Formula & Space group & Case & Theory & Remark & Result \\
\hline
Nb & Im-3m & dissolved Ag & PBEsol on r²SCAN geometries & the same calculation in r2SCAN missed its lab check & equilibrium activation energy of diffusion as an interstitial, from its most stable site 4.15 eV \\
Ta4N5 & No. 87 & scandium impurity atoms dissolved, chemical potentials bounded by the elemental phases or spontaneous vacancy formation, competing compounds not considered & RPBE on r²SCAN geometries & not checked against measurements; this route is in doubt & equilibrium activation energy of diffusion as an interstitial, from its most stable site (Ta-rich) 5.48 eV; equilibrium activation energy of diffusion as an interstitial, from its most stable site (N-rich) 7.24 eV \\